Computed values

Li2SiSe3 in #9 by strained cells' stresses (r2SCAN+rVV10) => AMSET input longitudinal modulus 52 GPa
ordered ZnSnSb0.5P1.5 in #5 by strained cells' stresses (r2SCAN+rVV10) => AMSET input longitudinal modulus 119 GPa
Cu2SiSe2S in Cmc21 by strained cells' stresses (r2SCAN) => AMSET input longitudinal modulus 122 GPa
Sr3Co(CN)3 in #176 by strained cells' stresses (r2SCAN) => AMSET input longitudinal modulus 104 GPa
Ba3SbBO3 in #194 by strained cells' stresses (r2SCAN+rVV10) => AMSET input longitudinal modulus 89 GPa
Cs2P2S6 in #71 by strained cells' stresses (r2SCAN+rVV10) => AMSET input longitudinal modulus 21 GPa
natisite-type Li2TiSiO5 by strained cells' stresses (r2SCAN+U) => AMSET input longitudinal modulus 205 GPa
KBaPSe4 in #62 by strained cells' stresses (r2SCAN+rVV10) => AMSET input longitudinal modulus 31 GPa
CuBeGaSe3 in #122, temperature: 600, bands: hse06, carriers: electrons, doping: 19 by strained cells' stresses (r2SCAN+rVV10) => AMSET input longitudinal modulus 128 GPa
spinel ZnSc2O4 by strained cells' stresses (r2SCAN+rVV10) => AMSET input longitudinal modulus 275 GPa
Hg2ZnS3 in #36 by strained cells' stresses (r2SCAN) => AMSET input longitudinal modulus 91 GPa
TeSe2 in C2 by strained cells' stresses (r2SCAN+rVV10) => AMSET input longitudinal modulus 40 GPa